First-principles data

[transition-state theory on optB88-vdW//r2SCAN+rVV10] bare W(110), tetrakis(dimethylamido)hafnium adsorbed on a full inhibitor layer of benzoic acid (bound by PhCOOH → C7H5O2* + ½ H2; 2.0 per nm²), 1.48 nm² cell, gas at 10 Pa (remark: not checked against measurements; with estimated vibrations): log10 θ_mol,eq (fractional, non-reactive) at 250 °C = -5.9
[transition-state theory on optB88-vdW//r2SCAN+rVV10] pristine Cu(111), TiI4 adsorbed on a full inhibitor layer of aniline (bound by aniline → C6H6N* + ½ H2; 5.4 per nm²), 1.48 nm² cell, gas at 10 Pa (remark: not checked against measurements; with estimated vibrations): log10 θ_mol,eq (fractional, non-reactive) at 400 °C = -9.8